Computed values

Within HSE06 on r2SCAN geometries, the 96 O atoms in melt-quenched amorphous InGaZnO4 (quench rate 3 K/ps) (quenched structure 7, no defects) (remark: such values missed their lab check; a learned potential made the glass) is found to have a mean absolute C_Q(¹⁷O) (all sites) of 3.81 MHz, an average absolute ¹⁷O NQCC (C_Q) across the 47 sites bonded to 3 metal cations of 5.03 MHz and an average absolute ¹⁷O NQCC (C_Q) across the 47 sites bonded to 4 metal cations of 2.63 MHz.